Simulation summary

formula  symmetry  system  theory  remark  result
rhombohedral Bi2Se3  -  interstitial Si, dopant-favourable growth limit, μ_Si − μ_Si(elemental) = -0.19 eV  r2SCAN+rVV10 with HSE06 band edges  a lower state may be missing; not checked against measurements  formation energy with Fermi level at valence band top (charge +4) -1.29 eV; formation energy with Fermi level at valence band top (charge +2) -0.19 eV; formation energy with Fermi level in mid gap 0.32 eV
tetragonal SnZn2O4  P4122, no. 91  W atom occupying a Sn lattice site, optimal growth conditions for doping, W at -1.16 eV and Sn at 0 eV on a chemical-potential scale where the pure elements are 0  r2SCAN with HSE06 band edges  not checked against measurements  formation energy with Fermi level at valence band top (charge +2) -4.64 eV; formation energy with Fermi level in mid gap -1.37 eV
cubic ordered Mg0.75Cd0.25Te  P-43m, no. 215  Co atom occupying a Mg lattice site, ordered phase of the alloy, optimal growth conditions for incorporation, chemical potentials of 0 eV (Co) and -1.75 eV (Mg) relative to their elemental references  r2SCAN+rVV10 with HSE06 band edges  not checked against measurements  formation energy with Fermi level at valence band top (charge 0) 0.59 eV; formation energy with Fermi level at valence band top (charge -1) 2.75 eV; formation energy with Fermi level in mid gap 0.59 eV
cubic Y2O3  -  interstitial B, dopant-favourable growth limit, μ_B − μ_B(elemental) = -0.16 eV  r2SCAN with HSE06 band edges  a lower state may be missing; not checked against measurements  formation energy with Fermi level at valence band top (charge -2) 13.59 eV; formation energy with Fermi level at valence band top (charge -3) 19.12 eV
orthorhombic Si2CN4  Aea2, no. 41  interstitial Pt, dopant-favourable growth limit, μ_Pt − μ_Pt(elemental) = 0 eV  r2SCAN with HSE06 band edges  a lower state may be missing; an unsure finite-size correction; not checked against measurements  formation energy with Fermi level at valence band top (charge +3) 0.10 eV; formation energy with Fermi level at valence band top (charge +2) -0.35 eV; formation energy with Fermi level at valence band top (charge -3) 16.05 eV; formation energy with Fermi level at valence band top (charge -4) 21.84 eV
clausthalite (PbSe)  -  interstitial Ru, dopant-favourable growth limit, μ_Ru − μ_Ru(elemental) = 0 eV  r2SCAN+rVV10 with HSE06 band edges  a lower state may be missing; the defect may not keep this charge in a larger cell; not checked against measurements  formation energy with Fermi level at valence band top (charge +4) 2.48 eV
cubic ordered Mg0.25Zn0.75Se  P-43m, no. 215  Ca atom occupying a Mg lattice site, ordered phase of the alloy, optimal growth conditions for incorporation, chemical potentials of -2.92 eV (Ca) and -1.24 eV (Mg) relative to their elemental references  r2SCAN with HSE06 band edges  not checked against measurements  formation energy with Fermi level at valence band top (charge +2) 2.11 eV; formation energy with Fermi level at valence band top (charge 0) 1.16 eV; formation energy with Fermi level in mid gap 1.16 eV
2H-MoSe2  P63/mmc, no. 194  Cu atom occupying a Mo lattice site, optimal growth conditions for doping, Cu at -0.31 eV and Mo at -2.13 eV on a chemical-potential scale where the pure elements are 0  r2SCAN+rVV10 with HSE06 band edges  not checked against measurements  formation energy with Fermi level at valence band top (charge +1) 3.10 eV; formation energy with Fermi level at valence band top (charge 0) 3.17 eV; formation energy with Fermi level at valence band top (charge -1) 3.71 eV; formation energy with Fermi level at valence band top (charge -2) 4.76 eV; formation energy with Fermi level at valence band top (charge -3) 6.26 eV; formation energy with Fermi level in mid gap 3.01 eV
cubic ordered Ga0.875Al0.125As  F-43m, no. 216  interstitial O, ordered phase of the alloy, optimal growth conditions for incorporation, O chemical potential -4.68 eV relative to its elemental reference  r2SCAN with HSE06 band edges  a lower state may be missing; not checked against measurements  formation energy with Fermi level at valence band top (charge 0) 3.11 eV; formation energy with Fermi level at valence band top (charge -2) 5.66 eV; formation energy with Fermi level in mid gap 3.11 eV
tetragonal ordered Ga0.5Al0.5Sb  P-4m2, no. 115  C atom occupying an Al lattice site, ordered phase of the alloy, optimal growth conditions for incorporation, chemical potentials of 0 eV (C) and -0.48 eV (Al) relative to their elemental references  r2SCAN+rVV10 with HSE06 band edges  the defect may not keep this charge in a larger cell; not checked against measurements  formation energy with Fermi level at valence band top (charge -2) 7.03 eV
wurtzite CdS  P63mc, no. 186  Sc atom occupying a Cd lattice site, optimal growth conditions for doping, Sc at -3.26 eV and Cd at 0 eV on a chemical-potential scale where the pure elements are 0  r2SCAN+rVV10 with HSE06 band edges + a hydrogenic model with r2SCAN's band mass  not checked against measurements  formation energy with Fermi level at valence band top (charge 0) 1.23 eV
bixbyite La2O3  -  interstitial Ta, each chemical potential set to the energy per atom of the pure element  HSE06  a lower state may be missing; a hybrid suits this metal reservoir poorly; not checked against measurements  formation energy with Fermi level at valence band top (charge +4) -9.91 eV; formation energy with Fermi level at valence band top (charge +3) -6.47 eV; formation energy with Fermi level at valence band top (charge +2) -3.01 eV; formation energy with Fermi level at valence band top (charge +1) 1.18 eV; formation energy with Fermi level at valence band top (charge 0) 5.55 eV; formation energy with Fermi level at valence band top (charge -1) 10.07 eV
Zn4SeS3  P-43m  interstitial Fe, an ordered alloy, in the growth that favours it most, with chemical potentials relative to the elements of 0 eV for Fe  r2SCAN with HSE06 band edges  a lower state may be missing; not checked against measurements  formation energy with Fermi level at valence band top (charge +2) -0.30 eV; formation energy with Fermi level at valence band top (charge +1) 0.84 eV; formation energy with Fermi level at valence band top (charge 0) 3.32 eV; formation energy with Fermi level at valence band top (charge -1) 6.42 eV; formation energy with Fermi level at valence band top (charge -2) 10.14 eV; formation energy with Fermi level in mid gap 2.35 eV
cubic ordered Mg0.125Zn0.875Se  F-43m, no. 216  Pd atom occupying a Mg lattice site, ordered phase of the alloy, optimal growth conditions for incorporation, chemical potentials of -0.17 eV (Pd) and -2.34 eV (Mg) relative to their elemental references  r2SCAN with HSE06 band edges  not checked against measurements  formation energy with Fermi level at valence band top (charge +2) 0.88 eV; formation energy with Fermi level at valence band top (charge +1) 0.85 eV; formation energy with Fermi level at valence band top (charge 0) 1.52 eV; formation energy with Fermi level at valence band top (charge -1) 3.07 eV; formation energy with Fermi level at valence band top (charge -2) 5.64 eV; formation energy with Fermi level in mid gap 1.52 eV
monoclinic ordered Sc0.125Al0.875N  Cm, no. 8  Cd atom occupying a Sc lattice site, ordered phase of the alloy, optimal growth conditions for incorporation, chemical potentials of 0 eV (Cd) and -3.33 eV (Sc) relative to their elemental references  r2SCAN with HSE06 band edges  the host itself is unstable; the chemical potentials are unsure; not checked against measurements  formation energy with Fermi level at valence band top (charge -1) 4.46 eV; formation energy with Fermi level in mid gap 1.79 eV
cubic ordered AlSb0.75As0.25  P-43m, no. 215  interstitial Pt, ordered phase of the alloy, optimal growth conditions for incorporation, Pt chemical potential -1.91 eV relative to its elemental reference  r2SCAN+rVV10 with HSE06 band edges  a lower state may be missing; the defect may not keep this charge in a larger cell; not checked against measurements  formation energy with Fermi level at valence band top (charge +2) 2.62 eV
WO3  P21/c  Cd on W's site, with the pure elements as reservoirs  HSE06  a hybrid suits this metal reservoir poorly; not checked against measurements  formation energy with Fermi level at valence band top (charge 0) 10.04 eV; formation energy with Fermi level at valence band top (charge -4) 16.83 eV
rhombohedral Bi2Te3  -  Zn atom occupying a Bi lattice site, optimal growth conditions for doping, Zn at -1.07 eV and Bi at -0.67 eV on a chemical-potential scale where the pure elements are 0  r2SCAN+rVV10 with HSE06 band edges  not checked against measurements  formation energy with Fermi level at valence band top (charge +1) 1.36 eV; formation energy with Fermi level at valence band top (charge -1) 0.99 eV; formation energy with Fermi level in mid gap 0.56 eV
tetragonal ordered In0.5Al0.5P  P-4m2, no. 115  Se atom occupying a P lattice site, optimal growth conditions for doping, Se at -0.83 eV and P at -0.22 eV on a chemical-potential scale where the pure elements are 0  r2SCAN with HSE06 band edges + a hydrogenic model with r2SCAN's band mass  not checked against measurements  formation energy with Fermi level at valence band top (charge 0) 1.40 eV
cubic ordered In0.25Al0.75P  P-43m, no. 215  Si atom occupying a P lattice site, ordered phase of the alloy, optimal growth conditions for incorporation, chemical potentials of 0 eV (Si) and -0.76 eV (P) relative to their elemental references  r2SCAN with HSE06 band edges  not converged with the cell's size; the defect may not keep this charge in a larger cell; not checked against measurements  formation energy with Fermi level at valence band top (charge +2) 2.05 eV
Bi3SbTe6  R-3m  C on Te's site, an ordered alloy, on the 6c site with 3 Bi neighbours at a mean 3.07 Å, in the growth that favours it most, with chemical potentials relative to the elements of 0 eV for C and -0.22 eV for Te  r2SCAN+rVV10 with HSE06 band edges  a lower state may be missing; not checked against measurements  formation energy with Fermi level at valence band top (charge -1) 4.92 eV; formation energy with Fermi level at valence band top (charge -2) 5.20 eV; formation energy with Fermi level in mid gap 4.50 eV
tetragonal BaTiO3  P4mm  Ir on Ti's site, with the pure elements as reservoirs  HSE06  the perfect host is probably unstable at 0 K; a hybrid suits this metal reservoir poorly; not checked against measurements  formation energy with Fermi level at valence band top (charge -1) 9.65 eV
ferroelectric TaLiO3  -  Sr atom occupying a Li lattice site, optimal growth conditions for doping, Sr at -2.71 eV and Li at -1.27 eV on a chemical-potential scale where the pure elements are 0  r2SCAN with HSE06 band edges  not checked against measurements  formation energy with Fermi level at valence band top (charge +1) -2.64 eV; formation energy with Fermi level in mid gap 0.08 eV
B1 PbS  -  Zr atom occupying a Pb lattice site, optimal growth conditions for doping, Zr at -2.82 eV and Pb at 0 eV on a chemical-potential scale where the pure elements are 0  r2SCAN+rVV10 with HSE06 band edges  not checked against measurements  formation energy with Fermi level at valence band top (charge +2) -1.06 eV; formation energy with Fermi level in mid gap -0.26 eV